## hexagonal ZnTe (space group P6<sub>3</sub>mc)
GGA-PBEsol results
lattice parameter a: 4.277 Å
unit-cell edge length c: 21.00 Å
mass density: 5.777 g/cc
mean nearest-neighbour distance: 2.619 Å
separation of the closest pair of atoms: 2.618 Å
experimental value: ZnTe (cubic, F-43m): density 5.636 g/cm³ (single crystal, 298 K)

## TiVO4 (space group Pc), neutral Ti vacancy, 36-atom cell
GGA-PBE results
electronic density of states near the Fermi level (within about 0.4 eV): 0.198 states/eV per atom
spin polarisation near the Fermi level: 62.76 %
total magnetic moment per cell: 2 Bohr magnetons
maximum site-projected spin moment: 0.576 Bohr magnetons

## trigonal Li<sub>3</sub>FeF<sub>6</sub> (space group P-31m)
r²SCAN results
maximum site-projected spin moment: 4.234 Bohr magnetons

## tetragonal ordered Hf<sub>0.5</sub>Ti<sub>0.5</sub>N (space group P4/mmm)
SCAN results
electronic density of states near the Fermi level (within about 0.4 eV): 0.394 states/eV per atom

## PbSn4Se5 (space group I4/mmm)
GGA-PBE results
incompressibility: 48 GPa

## monoclinic ordered Ga<sub>0.2</sub>Al<sub>0.8</sub>P (space group Cm), cadmium substitutional on aluminum (Cd<sub>Al</sub>) (site 1 of 4), site fraction 1/12
LAK results
remark: doubtful: it includes the strain energy of another functional's geometry
substitution energy: 2.34 eV

## trigonal Cd<sub>2</sub>HgSeTe<sub>2</sub>(11-20) surface (space group P3m1), 4.5 Å thick layer
HSEsol results
IP: 5.87 eV

## LiAlF<sub>4</sub>, (110)-oriented slab, thickness of about 9 Å, with substitution of the outermost F by H
GGA-PBE results
EA: 1.88 eV

## Ni2P2As3F3 (space group Cm), sheet, 1 layer
rev-vdW-DF2 results
mean nearest-neighbour distance: 1.993 Å
out-of-plane distance between the outermost atoms: 3.741 Å
lattice parameter a: 6.214 Å
unit cell dimension b: 9.591 Å

## monoclinic TiGeSi(001) surface (space group P2/c), 6.5 Å thick layer
GGA-PBEsol results
electronic density of states near the Fermi level (within about 0.2 eV): 0.769 states/eV per atom

## orthorhombic TiW<sub>3</sub>(010) surface (space group Cmmm), 9.0 Å thick layer
GGA-PBEsol results
E<sub>surf</sub>: 3.18 J/m^2

## trigonal TiCrAlC (space group P-3m1)
MACE-MPA-0 (machine-learned potential) results
G<sub>H</sub>: 113.7 GPa
modulus of elasticity (Hill average): 282.7 GPa
C11: 309.9 GPa
C12: 103.9 GPa
C13: 108.5 GPa
C33: 403.4 GPa